[r2SCAN] ZnNa2O2 (P21/c): net magnetization = 0.00 μB per atom
[PBE0] dolomite CaMgC2O6 (R-3): net magnetization = 0.00 μB per atom
[r2SCAN+rVV10] InLiCs2Cl6 (P-3m1): net magnetization = 0.00 μB per atom
[r2SCAN] Bi3In2K (P-421m): net magnetization = 0.00 μB per atom
[r2SCAN] Li2H4S3 (C2): net magnetization = 0.00 μB per atom
[r2SCAN] Zr3H4 (Fd-3m): net magnetization = 0.00 μB per atom
[r2SCAN+rVV10] AlMoCl6 (C2/m): net magnetization = 0.00 μB per atom
[HSE06] NaYC2O6 (R3m): net magnetization = 0.00 μB per atom
[r2SCAN] GaIrZrMg (F-43m): net magnetization = 0.00 μB per atom
[r2SCAN] tephroite (Mn2SiO4): net magnetization = 0.00 μB per atom
[r2SCAN+rVV10] LiNaB2O4 (I-4): net magnetization = 0.00 μB per atom
[r2SCAN+rVV10] WNBr3 (Cmc21): net magnetization = 0.00 μB per atom
[r2SCAN+U] CrCuF6 (R-3): net magnetization = 0.62 μB per atom
[r2SCAN] brannerite-type MnV2O6 (C2/m) (remark: the magnetic order is undecided): net magnetization = 0.00 μB per atom
[r2SCAN] TiCa2O4 (Fd-3m): net magnetization = 0.00 μB per atom
[r2SCAN+rVV10] Th2AcPS4 (Pna21): net magnetization = 0.00 μB per atom